First-principles data

| Compound | Space group | System | Method | Remark | Result |
|---|---|---|---|---|---|
| β-Si3N4 | P63/m | Ta on Si's site, net spin 0 μB at charge +1 and 1 μB at charge 0 | HSE06 + one-dimensional multiphonon theory | other routes probably dominate; such values missed their lab check badly, and real capture can be far faster | direct multiphonon capture cross-section at 300 K (electron capture at charge +1) 3.9e-22 cm²; direct multiphonon capture cross-section at 150 K (electron capture at charge +1) 2.5e-22 cm²; direct multiphonon capture cross-section at 450 K (electron capture at charge +1) 1.1e-21 cm²; direct multiphonon capture coefficient at 300 K (electron capture at charge +1) 5.4e-15 cm³/s; activation energy of the capture cross-section near 300 K (electron capture at charge +1) 0.04 eV |
| monoclinic hafnium(IV) oxide | P2₁/c, #14 | Hᵢ–La_{Hf} center, net spin 1 μB at charge -1 and 0 μB at charge -2, in a metastable form at charge -1 | DD-r2SCAN + one-dimensional multiphonon theory with HSE06 coupling | one charge is never the lowest (negative U); depends on where the coupling is taken; such values missed their lab check badly, and real capture can be far faster | direct multiphonon capture cross-section at 300 K (electron capture at charge -1) 1.1e-20 cm² |
| wurtzite gallium mononitride | P6₃mc, #186 | Wᵢ, net spin 0 μB at charge +4 and 1 μB at charge +3, in a metastable form at charge +3 | r2SCAN + one-dimensional multiphonon theory with HSE06 coupling | the carrier changes its orbital on the way; from an extrapolated curve; other routes probably dominate; such values missed their lab check badly, and real capture can be far faster | direct multiphonon capture cross-section at 300 K (electron capture at charge +4) 8.7e-15 cm² |
| 4H-SiC | P63mc | interstitial Ti, net spin 1 μB at charge +3 and 2 μB at charge +2 | HISS + one-dimensional multiphonon theory with HSE06 coupling | the carrier changes its orbital on the way; from an extrapolated curve; the repulsion is overstated; such values missed their lab check badly, and real capture can be far faster | direct multiphonon capture cross-section at 300 K (hole capture at charge +2) 5.1e-21 cm² |